Task: estimate the OFR2 result for SnAu$_{4}$Sb (P4mm, tetragonal).
Answer: electronic DOS in a window of about ±0.2 eV centered on the Fermi energy 0.344 states/eV per atom

Q: What does r2SCAN give for SnCd$_{4}$Te$_{5}$ (R$\bar{3}$m, rhombohedral) (at the lattice parameters of Pb$_{4}$SnTe$_{5}$)?
A: The lowest zone-center optical phonon frequency (negative if imaginary) is -59.06 cm⁻¹.

Task: estimate the r2SCAN result for PbAuAs (R3m, rhombohedral) (remark: doubtful: the gap is so narrow that the bands may be inverted).
Answer: hole effective mass (harmonic mean over directions) 0.193 m₀

Task: estimate the PET-OMat-S (machine-learned potential) result for ZnAuZrMg (F$\bar{4}$3m, cubic).
Answer: longitudinal sound velocity v$_{l}$ (polycrystalline) 4.250 km/s, transverse wave speed c$_{T}$ in a polycrystalline solid 2.205 km/s and Debye temperature (elastic) 278.1 K

Q: What does PET-OMat-S (machine-learned potential) give for Pt$_{3}$Ba$_{2}$ (P$\bar{3}$m1, trigonal)?
A: The highest zone-center phonon frequency of the computed cell is 158.6 cm⁻¹.

Task: estimate the evGW@r2SCAN result for AgCu$_{3}$Cl$_{4}$ (I$\bar{4}$2m, tetragonal) (under biaxial strain of +1.6% in the (001) plane, other dimensions fixed).
Answer: calculated energy gap 2.24 eV

Q: What does PBEsol give for GaCdSc (P$\bar{6}$m2, hexagonal)?
A: The ⟨ρλ⟩ (orientational average) is 11.97 10⁻¹⁶ Ω m², the ρλ perpendicular to the c-axis is 13.73 10⁻¹⁶ Ω m², the ρλ along the c-axis is 9.525 10⁻¹⁶ Ω m², the Poisson's ratio (Voigt–Reuss–Hill average) is 0.246, the longitudinal sound velocity v$_{l}$ (polycrystalline) is 4.765 km/s and the transverse wave speed c$_{T}$ in a polycrystalline solid is 2.765 km/s.

Q: What does WC give for Ga$_{2}$Rh$_{2}$YC (Fmmm, orthorhombic)?
A: The electronic DOS in a window of about ±0.4 eV centered on the Fermi energy is 0.606 states/eV per atom.

Q: What does PBEsol give for AgGaGeSe4 (I-4) (+1.2% uniaxial strain along [100]) (remark: without LO-TO splitting)?
A: The highest Γ-point phonon frequency is 272 cm⁻¹.

Task: estimate the CAM-B3LYP result for BiLaRb$_{2}$Te$_{4}$ (P2/m, monoclinic).
Answer: volume 40.9 Å^3/atom

Task: estimate the PBEsol+SOC result for V4ZrS5Se5 (P3m1).
Answer: net magnetization 0.25 μB per atom

Q: What does LDA give for Mg$_{2}$Sr$_{3}$BaP$_{4}$ (Cm, monoclinic)?
A: The calculated minimum direct band gap is 1.214 eV.

Task: estimate the BEEF-vdW result for RuCrTa$_{2}$ (P4/mmm, tetragonal).
Answer: E$_{form}$ -0.30 eV per atom

Q: What does HSE12s+SOC give for Cu$_{2}$MoWTa$_{4}$ (Amm2, orthorhombic)?
A: The electronic DOS in a window of about ±0.2 eV centered on the Fermi energy is 0.616 states/eV per atom.

Q: What does r2SCAN give for Mg3ZnGe2O8 (Cm)?
A: The mean separation ⟨d⟩ between magnesium and its 4 closest neighbors is 2.066 Å and the mean separation ⟨d⟩ between zinc and its 4 closest neighbors is 2.078 Å.

Q: What does WC give for Zr$_{3}$Sc$_{2}$N$_{4}$ (P$\bar{3}$m1, trigonal)?
A: The E$_{form}$ is -2.06 eV per atom.